1. Si (Fd-3m), recoiling Si atom, bonded to 4 Si, 144-atom cell at 0 K, kicked along [1 -0.62 0.12], 43° from pointing at a bonded neighbour, on a line that passes 1.0 Å from the Si atom 3.7 Å ahead: r2SCAN molecular dynamics (remark: not checked against measurements; may be too low, as the damage wasn't relaxed; from the kinematics of one head-on collision with a free atom) threshold Xe ion energy for any lasting displacement damage 28.2 eV, threshold electron energy for any lasting knock-on damage 179 keV
2. bare TiN(100), reaction Ru(PhEt)(Et-chd) → Ru(PhEt)* + Et-chd* (Ru(PhEt)(Et-chd) = (1-ethyl-1,4-cyclohexadiene)(ethylbenzene)ruthenium) at a full inhibitor layer of acetic acid (bound by AcOH → C2H3O2* + ½ H2; 5.6 per nm²), less one molecule per cell,, 1.78 nm² cell: rev-vdW-DF2//r2SCAN+rVV10 (remark: not checked against measurements) ΔE$_{r}$ for forming the adsorbed products from the non-interacting reactants -0.66 eV
3. substitutional Zn on Co sites at the Σ11 (113)[1$\bar{1}$0] symmetric tilt grain boundary of fluorite-type CoSi$_{2}$, area per solute atom of 0.94 nm²: RPBE (remark: not checked against measurements) segregation energy at the most stable site, relative to a substitutional site in bulk CoSi$_{2}$ (negative = favorable segregation) -0.46 eV
4. CH$_{2}$C(C)C(ads) → CH$_{2}$CC(ads) + C(ads) on Ru(0001): r2SCAN+rVV10//rev-vdW-DF2 (remark: not checked against measurements) ΔE$_{rxn}$ (species adsorbed separately) -0.77 eV
5. I-transfer step from adsorbed MoOI$_{4}$ to the Mo(321) surface, MoOI$_{4}$* → MoOI$_{3}$* + I*: optB88-vdW//rev-vdW-DF2 (remark: this method puts whole depositions too far uphill; a pose with a barely broken bond is lower) ΔE$_{rxn}$ (species adsorbed separately) -1.53 eV
6. the gas-phase reaction SiF3(OMe) → SiHF3 + HCHO: transition-state theory on r2SCAN-D4//PBE0-D3(BJ) (remark: not checked against measurements) log10 of the high-pressure-limit unimolecular rate constant k∞ in s⁻¹ at 200 °C -22.9, log10 of the high-pressure-limit unimolecular rate constant k∞ in s⁻¹ at 300 °C -16.7, log10 of the high-pressure-limit unimolecular rate constant k∞ in s⁻¹ at 400 °C -12.3
7. alpha-aluminium oxide (R$\bar{3}$c), substitutional C impurity at the O site, q = -1, 1 unpaired spin, defect density 1e20 cm⁻³, RTA at 300 K without phonon-carrier scattering: PBEsol (partly with r2SCAN force constants) + T-matrix and Boltzmann transport (remark: the same calculation in r2SCAN missed its lab check on dopants that give free carriers; the defect's scattering is probably a little low; leaves out scattering by the defect's spin or reorientation) frequency at which the cumulative κ$_{L}$ reaches 50% of its total 4.6 THz, mean free path below which phonons carry 50% of the heat 52 nm
8. bare W(110), bis(diethylamino)silane adsorbed on a full inhibitor layer of (dimethylamino)trimethylsilane (bound by SiMe3(NMe2) → SiC5H14N* + ½ H2; 2.0 per nm²), 1.48 nm² cell: r2SCAN+rVV10 (remark: not checked against measurements; it binds more strongly between the inhibitors) non-dissociative adsorption energy (negative if bound) -0.64 eV
9. the gas-phase reaction Mo(CO)5(PMe3) → Mo(CO)4(PMe3) + CO: a collision-limit estimate on ωB97M(2)//PBE0-D3(BJ) (remark: not checked against measurements) upper limit of log10 k∞ (k∞ in s⁻¹) at 200 °C -1.3, upper limit of log10 k∞ (k∞ in s⁻¹) at 300 °C 2.0, upper limit of log10 k∞ (k∞ in s⁻¹) at 400 °C 4.3
10. wurtzite Al$_{0.75}$Sc$_{0.25}$N with silicon substituted on 6.25% of cation sites and a compensating cation-vacancy concentration of 2.08% of cation sites, (0001) film, ε$_{xx}$ = ε$_{yy}$ = 0%, single SQS cell (Al$_{32}$Sc$_{12}$Si$_{3}$N$_{48}$), single ferroelectric domain: DFT-LDA (remark: not checked against measurements) e$_{33}$ 2.48 C/m2, e$_{31}$ -0.64 C/m2, e$_{15}$ -0.30 C/m2, effective thin-film piezoelectric coefficient e$_{31}$,f -2.02 C/m2
11. monoclinic hafnium dioxide, N interstitial neighboring a H interstitial, total magnetic moment 1 μB for q = +1 and 0 μB for q = 0, metastable configuration at q = 0: r2SCAN meta-GGA (remark: one charge is never the lowest (negative U); such values missed their lab check) spectral width of the emission at T = 0 K (e⁻ capture, initial q = +1) 0.58 eV
12. gaseous ZrEt4, name: tetraethylzirconium: binary-encounter-Bethe (BEB) theory on Hartree-Fock orbitals with an ωB97M-V threshold (remark: not checked against measurements; Hartree-Fock's electronic state may differ from DFT's) total cross section for ionization by electron impact at 10 eV 0.777 Å², total cross section for ionization by electron impact at 12 eV 2.16 Å², total cross section for ionization by electron impact at 15 eV 4.85 Å², total cross section for ionization by electron impact at 20 eV 11.2 Å², total cross section for ionization by electron impact at 30 eV 20.0 Å², total cross section for ionization by electron impact at 50 eV 27.0 Å²